Simulation summary

Compound  Case  Theory  Remark  Result
interstitial-type H defect near the boundary of non-crystalline La2O3 on non-crystalline SiO2  distance to interface 2 = 3.5 Å, in a-SiO2, CN(O) = 1 at q = +1, CN(Si) = 1 at q = -1, EF - E_VBM(a-La2O3) = 0, μ referenced to H2 molecules  DFT (r2SCAN)  one site in one model; not checked against measurements  ΔEf, charge state 0 2.27 eV
bromine-modified silicon (100) (starting surface: clean, p(2×2) asymmetric dimers, amount added: 3.4 atoms/nm²)  recoil ejection of SiBr from the surface, single 17.28 eV recoil event, entire SiBr fragment knocked perpendicularly away from the surface, initially held by 3 Si–Si bonds with its Si atom 2.08 Å lower than the highest atom, lateral cell area 1.18 nm², 0 K  r2SCAN molecular dynamics  -  maximum magnitude of the restoring force acting on the outgoing SiBr 4.52 eV/Å; outward normal displacement Δz of SiBr at the force maximum 1.12 Å; ejection angle from the surface normal as the SiBr clears the surface 4 °; translational kinetic energy of SiBr parallel to the surface at the moment of escape 0.05 eV; ro-vibrational KE of SiBr upon detachment from the surface 0.27 eV; instantaneous kinetic energy of the substrate atoms as the SiBr breaks clear 0.47 eV
the reaction SiCl2F* → SiClF* + Cl* on Si/Ti-terminated Ti5Si3(0001)  -  r2SCAN+rVV10//rev-vdW-DF2  the same calculation in rev-vdW-DF2 missed its lab check; run without spin, with rev-vdW-DF2's change with spin added; the program warned about an electronic state  activation barrier relative to the adsorbed reactant 0.82 eV
SiH2I2* dissociation to SiH2I* and I* on the Ni/Si-terminated NiSi(111) surface at a preadsorbed Ni coverage of 7.8 nm⁻²  surface cell area 1.16 nm²  r2SCAN+rVV10//rev-vdW-DF2  the same calculation in rev-vdW-DF2 missed its lab check on clean surfaces' barriers; the path may rise further; only an estimate, as no saddle converged; further bonds break past the saddle  transition-state level on the energy profile, with the gas-phase reactant as zero -4.17 eV
H-terminated AlN(0001) apart from the reaction site  reaction In(CH3)3(g) + NH2* → NH(In(CH3)2)* + CH4(g) (exchange with a surface group; the two bonds swap partners) at a surface Al atom, H adatoms at 0.75 per surface atom, one of them on an adjacent Al, 1.00 nm² cell  r2SCAN+rVV10  other bonds change too; the surface rearranged as it relaxed  ZPE correction to Ea (initial state of the path as reference) -0.15 eV; ZPE correction to the transition state energy, referenced to the separated reactants -0.08 eV; ZPE(separated products) − ZPE(separated reactants) 0.01 eV
low-density amorphous InGaZnO4 (4.75 g/cm³)  O vacancy holding one H (charge 0; as H on metal; the missing O was bonded to 2 In and 1 Zn; nearest metals In at 2.1 Å, Zn at 2.5 Å, In at 2.5 Å, Zn at 2.6 Å and Zn at 3.7 Å)  hybrid DFT (HSE06)  not checked against measurements; a learned potential made the glass  E(q) − [E(q+1) + E(q−1)]/2 (positive means charge state q is never stable) 0.31 eV
hydroxylated wurtzite ZnO(10-10), with 3.0 terminal OH, 3.0 bridging OH and 3.0 H2O per nm²  surface O atom (bonded to H and Zn, and to In of the adsorbate; donating an H bond to O; level with the adsorbate-free surface's top heavy atom) beside the adsorbed product of the step O-H* + InMe3 → O-InMe2* + CH4, coverage 0.75 per nm²  PBEsol ΔSCF on r2SCAN+rVV10 geometries  its lab check passed, but had no case like this; the product may have lower forms  O 1s core ionization energy (relative to the vacuum level of the surface with no adsorbate, calibrated using one experimental peak) 535.64 eV; O 1s core-level shift with respect to the substrate line 0.59 eV
H3PO4-induced Ge–O bond scission in GeF3-OSi(OH)3 (a cluster representing germanium silicate) in water  3 additional explicit water molecules, 1 M etchant, associative mechanism  r2SCAN-D4/SMD//B3LYP-D4  this method missed its lab check  G(reactant complex) − G(separated reactants) at 25 °C 3.4 kJ/mol; ΔG for forming the first intermediate, an adduct, from the separate reactants at 25 °C -4.3 kJ/mol; Gibbs energy ΔG of transition state 2 (transfer of hydrogen) relative to the infinitely separated reactants at 25 °C -2.0 kJ/mol; relative free energy at 25 °C of the adduct formed as the second intermediate, with the sum of the isolated reactants set to zero -47.6 kJ/mol; Gibbs free energy of TS3 (Ge-O bond formation) relative to the separated reactants at 25 °C -26.8 kJ/mol; Int3 adduct free energy vs. free reactants (25 °C) -66.9 kJ/mol